DFT results

At the rev-vdW-DF2 level, SiH2SiH2 adsorbate on NiSi2(111), Si-terminated (remark: this method missed its lab check) shows a formation energy (against SiH4(g) and H2(g)) of -1.01 eV. At the optB88-vdW//rev-vdW-DF2 level, atomic H coadsorbed with 11.8 preadsorbed O atoms per nm² on Ru(0001) (simulation cell of 1.02 nm² in the surface plane) (remark: the same calculation in rev-vdW-DF2 missed its lab check on clean surfaces) shows a formation energy (against H2(g)) of -0.07 eV and a change in adsorption energy from the clean surface (positive if weaker) of 0.49 eV. At the r²SCAN level, the C interstitial near the SiO2/4H-SiC(11-20) interface (0.8 Å into the amorphous SiO2 from interface 1, bonded to 1 C + 1 O at charge +2, bonded to 1 C + 1 O + 1 Si at charge 0, Fermi level at the VBM of 4H-SiC, against graphite) (remark: one site in one model; not checked against measurements) shows a formation energy (charge +2) of -0.74 eV, a formation energy (charge +1) of 0.84 eV and a formation energy (charge 0) of 1.12 eV. According to optB88-vdW//rev-vdW-DF2, Rh(CO)2 on the (111) surface of rhodium precovered with 9.9 oxygen atoms per nm² (simulation cell of 1.01 nm² in the surface plane) (remark: the same calculation in rev-vdW-DF2 missed its lab check on clean surfaces; the search may have missed a lower arrangement of the layer) has a formation energy (against Rh(s), CH4(g), H2O(g) and H2(g)) of 3.25 eV and a change in adsorption energy from the clean surface (positive if weaker) of 0.83 eV. At the RPBE//rev-vdW-DF2 level, CH3C(CH3)N on Ni/Si-terminated NiSi(111) (remark: the same calculation in rev-vdW-DF2 missed its lab check) shows a formation energy (against CH4(g), NH3(g) and H2(g)) of 2.98 eV. According to r²SCAN, a neutral V vacancy in VN (space group P-6m2) (rich limits set by the pure elements or spontaneous vacancies, ignoring other compounds) (remark: not checked against measurements) has a formation energy (V-rich) of 4.66 eV and a formation energy (N-rich) of 1.95 eV. According to RPBE//rev-vdW-DF2, aluminum–N(CH3)2 fragment on the Al/Ir-terminated IrAl(110) surface (remark: the same calculation in rev-vdW-DF2 missed its lab check) has a formation energy (against Al(s), CH4(g), NH3(g) and H2(g)) of 0.43 eV. According to RPBE//rev-vdW-DF2, Mo(CO)(NO) adsorbed on the Mo(111) surface (remark: the same calculation in rev-vdW-DF2 missed its lab check; some starts fell apart, so it may be short-lived) has a formation energy (against Mo(s), CH4(g), H2O(g), NH3(g) and H2(g)) of 2.73 eV.